Simulation summary

* Mg4SiGe (R-3m): HSE06@PBE calculated VBM–CBM gap 0.59 eV
* SnCO<sub>4</sub> (I-4): r²SCAN calculated VBM–CBM gap 3.09 eV
* (010) Ga<sub>3</sub>AlAs<sub>4</sub> surface (Cm), 10.2 Å thick film: HSE06@PBE calculated VBM–CBM gap 1.88 eV; vs experimental value: Ga0.75Al0.25As (alloy, F-43m): band gap 1.81 eV (film, 300 K, direct, reflectivity)
* (100) TiSiO<sub>4</sub> surface (Cmmm), 12.5 Å thick film: HSE06 calculated VBM–CBM gap 2.77 eV
* ZnSe, slab model of the (110) surface, around 12 angstroms thick, outermost selenium swapped out for tellurium: GLLB-SC calculated VBM–CBM gap 2.43 eV
* β-Si3N4 (P63/m), (0001) surface, 7.3 Å film: PBEsol calculated VBM–CBM gap 1.90 eV; vs experimental value: bulk Si3N4 (amorphous): band gap 5.0 eV (stoichiometric)
* (100) Al<sub>4</sub>N<sub>3</sub>F<sub>3</sub> surface (C2), 16.4 Å thick film: PBE calculated VBM–CBM gap 1.61 eV
* (11-20) Sc<sub>2</sub>CSe surface (P3m1), 3.8 Å thick film: PBE calculated VBM–CBM gap 1.00 eV
* Cd2AlCr3S8 (R-3m): PBE calculated VBM–CBM gap 0.77 eV
* WGeSi, slab model of the (110) surface, around 9 angstroms thick, outermost germanium swapped out for vanadium: PBE calculated VBM–CBM gap 0.00 eV
* (11-20) CoPd surface (R-3m), 9.4 Å thick film: PBE calculated VBM–CBM gap 0.00 eV; vs experimental value: bulk Pd0.5Co0.5 (alloy): band gap 0 eV (metallic, no gap)
* CdHgSTe (P3m1): HSE06 calculated VBM–CBM gap 0.00 eV
* Zn3S2Se (R3m), (11-20) surface, 7.7 Å film: LDA calculated VBM–CBM gap 2.71 eV
* cubic diamond (C): PBE0 calculated VBM–CBM gap 6.23 eV; vs experimental value: band gap 5.4 eV (diamond, 300 K)
* (11-20) AlN surface, 4.7 Å thick film: HSE06@PBE calculated VBM–CBM gap 3.29 eV; vs experimental value: bulk AlN (P63mc): band gap 6.28 eV
* (11-20) LiMgH<sub>3</sub> surface (R3c), 9.9 Å thick film: LDA calculated VBM–CBM gap 2.70 eV